- CH3CH2OH* + Cl* → CH3CH2O* + HCl* over Ir(111) at an Cl precoverage of 7.8 per nm², 1.03 nm² cell: RPBE//rev-vdW-DF2 (remark: the barrier may be too high, as the path starts above the reactants' lowest state; the layer rearranges into a higher form than its reference, and a lower one may exist; the search may have missed a lower arrangement of the layer; it binds differently on the clean surface) energy of the transition state less that on the clean surface, both relative to the gas 1.74 eV
- surface reaction (CH3)2NNH2_ads → CH3N(CH2)NH2_ads + H_ads on Rh(111) with 9.9 × 10¹⁴ cm⁻² of preadsorbed CO, 1.01 nm² cell: RPBE//rev-vdW-DF2 (remark: the layer rearranges into a higher form than its reference, and a lower one may exist) energy of the transition state less that on the clean surface, both relative to the gas 0.97 eV